First-principles data

PaAs (space group Fm-3m), (100) surface
functional: r²SCAN+rVV10
work function: 3.2 eV

Bi7V24AsO72 (space group C2, monoclinic)
functional: HSE
calculated band gap: 3.8 eV

La4Pd3Bi8(113) surface (space group P-4m2, tetragonal)
functional: r²SCAN+rVV10
surface energy: 0.9 J/m2

SrAg2In2(010) surface (space group Pnma, orthorhombic)
functional: r²SCAN
work function: 3.7 eV